Calculations on MnV$_{4}$Se$_{8}$ in F-43m, cubic with r²SCAN yield a mean Bader charge (Mn) of 1.12 e, a mean Bader charge (V) of 1.40 e and a mean Bader charge (Se) of -0.84 e. Calculations on Rb$_{6}$Au$_{2}$H$_{3}$Br in C2/m, monoclinic with r2SCAN+rVV10 yield a mean Bader charge (Rb) of 0.78 e, a mean Bader charge (Au) of -0.77 e, a mean Bader charge (H) of -0.77 e and a mean Bader charge (Br) of -0.84 e.